Calculated properties

the zirconium molybdenum selenide ZrMo2Se8 in P-3m1, #164 was studied in r2SCAN+D3(BJ), where its volume per atom equals 28.5 Å³ per atom.

Rb5BrI4 in I4/mmm, #139 was studied in PBEsol+D3(BJ), where its volume per atom equals 43.8 Å³ per atom.

MgGa2Se3Te in P1 (-0.75% uniaxial strain along [010]) was studied in r2SCAN meta-GGA, where its lowest zone-center optical phonon frequency (negative if imaginary) equals 70.91 cm⁻¹, its average high-frequency dielectric constant equals 6.313 and its long-wavelength index of refraction (isotropic average) equals 2.513.

the rubidium indium oxide RbInO2 in R-3m, #166 was studied in DFT (PBEsol), where its elastic constant C33 equals 171.6 GPa, its elastic constant C44 equals 39.15 GPa, its νH equals 0.283, its polycrystalline longitudinal sound velocity equals 5.037 km/s, its transverse acoustic velocity vT in polycrystalline form equals 2.771 km/s and its θD^el equals 370.5 K.

ScGaCO in R-3m, #166 was studied in MACE-MPA-0 (machine-learned potential), where its elastic constant C44 equals 68.80 GPa, its νH equals 0.296, its polycrystalline longitudinal sound velocity equals 7.617 km/s, its transverse acoustic velocity vT in polycrystalline form equals 4.098 km/s and its θD^el equals 595.1 K.

Sr2HfO3F2 in P4/nmm was studied in BLYP (remark: doubtful: it includes the strain energy of another functional's geometry), where its enthalpy of formation equals -3.66 eV/atom.

the barium strontium magnesium antimonide BaSr3Mg2Sb4 in Cm, #8 was studied in DFT (PBEsol), where its hole effective mass mh* harmonically averaged over directions equals 0.312 m0, its shear modulus (VRH average) equals 18.84 GPa, its modulus of elasticity (Hill average) equals 47.67 GPa, its νH equals 0.265 and its polycrystalline longitudinal sound velocity equals 3.607 km/s.

Within DFT (PBEsol), SrIn2O4 in P21/m is found to have an average high-frequency dielectric constant of 4.196 and a long-wavelength index of refraction (isotropic average) of 2.049.

the strontium selenide Sr2Se3 in I41md, #109 was studied in DFT-LDA, where its enthalpy of formation equals -1.59 eV/atom.

Zr4Si4SeS3 in I4mm, #107 was studied in DFT (PBEsol), where its shear modulus (VRH average) equals 85.88 GPa, its modulus of elasticity (Hill average) equals 211.4 GPa, its highest Γ-point phonon frequency of the simulation cell equals 407.0 cm⁻¹, its enthalpy of mixing ΔH_mix from the P4/nmm end members ZrSiS and ZrSiSe equals 9.799 meV atom⁻¹, its νH equals 0.231 and its polycrystalline longitudinal sound velocity equals 6.795 km/s.

Within r2SCAN meta-GGA, the copper zinc iodide Cu2ZnI4 in I-42m, #121 (under uniaxial strain of -1% in the [100] direction) is found to have a volume per atom of 31.3 Å³ per atom.

TiGeO4 in I41/a, #88 was studied in PBEsol+SOC (remark: without LO-TO splitting), where its top zone-centre optical mode equals 788 cm⁻¹.

Mg5S3Se2 in Cm (-2.4% biaxial strain in the (001) plane) was studied in PET-OMAD-S (machine-learned potential), where its elastic strain energy equals 5.095 meV atom⁻¹ and its average in-plane stress (tensile positive) equals -1.436 GPa.

In4GaP2As3 in R3m, #160 was studied in DFT (PBEsol), where its shear modulus (VRH average) equals 30.75 GPa, its modulus of elasticity (Hill average) equals 79.09 GPa, its elastic constant C11 equals 107.8 GPa, its elastic constant C12 equals 40.95 GPa, its elastic constant C13 equals 34.70 GPa and its elastic constant C33 equals 118.4 GPa.

Within DFT (PBEsol), the sodium manganese selenide NaMnSe2 in I-4m2, #119 is found to have a lowest zone-center optical phonon frequency (negative if imaginary) of 65.68 cm⁻¹.

Within DFT (PBEsol), Sr2MnO2Cl2 in I4/mmm, #139 (under uniaxial strain of -1.6% in the [001] direction) (remark: without LO-TO splitting) is found to have a top zone-centre optical mode of 505 cm⁻¹.

Within HSE06 hybrid DFT, the Ca-Pd-Al compound Ca2Pd3Al in R-3m, #166 is found to have a calculated Eg of 0.00 eV.

Within GAM, the tantalum ruthenium silicide TaRu5Si4 in P4/mmm, #123 (ε_biax = -0.75% in the (110) plane) is found to have an average DOS within approximately ±0.2 eV of the Fermi level of 0.353 states/eV per atom and an average in-plane stress (tensile positive) of -3.841 GPa.

the strontium iron iridium selenide SrFeIrSe6 in P312, #149 was studied in DFT (PBEsol), where its enthalpy of formation equals -0.48 eV/atom.

ZrW2Si6 in C222 was studied in r2SCAN+rVV10, where its volume per atom equals 14.2 Å³ per atom.

Within HSE06 hybrid DFT, strontium orthostannate (Sr2SnO4) in Cmce, #64 (ε_biax = -3% in the (100) plane) (remark: without LO-TO splitting) is found to have a top zone-centre optical mode of 794 cm⁻¹.

Within SevenNet-l3i5 (machine-learned potential), WGeSi in F222, #22 (remark: doubtful: it relaxed to a cell whose proportions differ from the given one's by over 8%) is found to have a volume per atom of 14.8 Å³ per atom.

cadmium metastannate (CdSnO3) in Cmcm, #63 (fixed SrSnO3 cell) was studied in SevenNet-0 (machine-learned potential) (remark: without LO-TO splitting), where its top zone-centre optical mode equals 545 cm⁻¹.

Within vdW-DF-cx, the Cr-Ir compound CrIr3 in R-3m, #166 is found to have a calculated Eg of 0.00 eV.